DFT results

CaTiPb2O6 [#216] | EV93 | mean electronic relative permittivity: 6.186 | long-wavelength refractive index (mean over directions): 2.487 | birefringence (extraordinary less ordinary index): 0.000
SiBi4Te7 [#164] | EV93 (remark: doubtful) | mean electronic relative permittivity: 29.29 | long-wavelength refractive index (mean over directions): 5.412